DFT results

formula; space group; case; method; result
hexagonal Zn3YMg3; #176; neutral Y vacancy defect (v_Y), supercell of 28 atoms; LDA; DOS near EF (about ±0.4 eV) 0.451 states/eV per atom
CsH2N; -; film, in (110) orientation,, approximately 10 Å thick, indexed in the unit cell of the ordered structure; optB88-vdW; calculated Eg 2.2 eV